Simulation summary

ZrCl4 on clean monoclinic WO3(001), adsorbed as the whole molecule, 0.92 per square nanometre by r2SCAN+rVV10 → shortest interfacial Cl-W bond, adsorbate Cl to substrate W 2.77 Å, shortest interfacial Zr-O bond, adsorbate Zr to substrate O 2.32 Å, largest change in Zr–Cl bond distance upon adsorption 0.158 Å